{"formula": "glassy InGaZnO4", "case": "Ga atom (with a share of the trapped electrons; neighbours O at 1.84, 1.88 and 1.98 Å; nearest metal In at 2.65 Å; 2.17 Å from the defect) at an O vacancy holding one H (charge -1; as H on metal; the missing O was bonded to 3 In and 1 Ga; nearest metals Ga at 2.0 Å, Ga at 2.2 Å, In at 2.3 Å, In at 2.3 Å and In at 2.9 Å)", "xc": "DFT-r2SCAN", "remark": "such values missed their lab check; a learned potential made the glass; metals trap two of the electrons, and in HSE06 such forms are almost never as stable as charge +1; includes a lasting rearrangement of the glass", "⁷¹Ga quadrupolar coupling constant C_Q [MHz]": 22.5, "electric-field-gradient (EFG) asymmetry η": 0.36}